First-principles data

At the DD-r2SCANH with spin-orbit coupling level, tetragonal CuAl3PN5 (space group I-42m) shows a bandgap difference (lowest direct − fundamental, DD-r2SCANH) of 0.46 eV.
According to DD-r2SCANH with spin-orbit coupling, monoclinic Sr2CaWO6 (space group P2_1/c) has a bandgap difference (lowest direct − fundamental, DD-r2SCANH) of 0.04 eV.
According to DD-r2SCANH, Ca3(PO4)2 (space group P-1) has a bandgap difference (lowest direct − fundamental, DD-r2SCANH) of 0.07 eV.
According to DD-r2SCANH, Ca2BN2H (space group Pnma) has a bandgap difference (lowest direct − fundamental, DD-r2SCANH) of 0.54 eV.
According to DD-r2SCANH with spin-orbit coupling, trigonal InGeAsO6 (space group P-31c) has a bandgap difference (lowest direct − fundamental, DD-r2SCANH) of 0.14 eV.
According to DD-r2SCANH with spin-orbit coupling, cubic La3Bi2Ga3O12 (space group Ia-3d) has a bandgap difference (lowest direct − fundamental, DD-r2SCANH) of 0.00 eV.
At the DD-r2SCANH with spin-orbit coupling level, rhombohedral gallia (space group R-3m) shows a bandgap difference (lowest direct − fundamental, DD-r2SCANH) of 0.31 eV.
At the DD-r2SCANH with spin-orbit coupling level, SbAs3Se6 (space group P21/m) shows a bandgap difference (lowest direct − fundamental, DD-r2SCANH) of 0.13 eV.